{"formula": "NaNbSSe", "sg": "No. 187", "case": "uniaxially strained by -0.75% along [0001]", "xc": "optB88-vdW", "theoretical lowest direct bandgap [eV]": 0.856}
{"formula": "YPb2", "sg": "Cmce", "xc": "DFT (PBEsol)", "lattice constant a [Å]": 6.336, "lattice constant b [Å]": 6.385, "lattice parameter c [Å]": 16.72, "mass density [g/cm3]": 9.885, "average nearest-neighbor distance ⟨d_NN⟩ [Å]": 3.177}